DFT results

Al(CH3)2Cl on Al/Sc-terminated Al3Sc(111) with 4.3 preadsorbed N(CH3)2 per nm², in-plane cell area 1.16 nm² by rev-vdW-DF2 (remark: the surface itself rearranges; the layer rearranges into a higher form than its reference, and a lower one may exist; an adsorbed state may be short-lived) → shortest bond from adsorbate Cl to surface Sc 2.66 Å, Al-C bond length within the adsorbate 1.98 Å, Al-Cl bond length within the adsorbate 2.27 Å